When the gas-phase reaction TaCl5(PH3) → TaCl5 + PH3 is calculated with PBE0-D3(BJ), the Ta-P internuclear distance to the outgoing ligand in the undissociated reactant is 2.703 Å, the total bond order to the leaving ligand (Wiberg-Mayer analysis) is 0.45, the relaxed bond force constant k_relaxed for the bond that dissociates is 81 N/m, the total Bader charge of the departing ligand in the reactant complex is 0.16 e and the D_e to unrelaxed fragments is 112 kJ/mol.